Formula & Symmetry & Case & Functional & E(3+/1+) - E_VBM [eV] & E_CBM - E(3+/1+) [eV] \\
\hline
AlGa3P4 & No. 121 & Ga_i & HSE06 & 0.73 & 1.55 \\